Calculated properties

r²SCAN predicts that Ti$_4$TaC$_3$N$_2$ (space group #139) has a volume of 10.1 Å³ per atom.
r²SCAN predicts that CuMg$_{13}$HfTaMo$_4$N$_{20}$ (space group #4) has a volume of 12.9 Å³ per atom.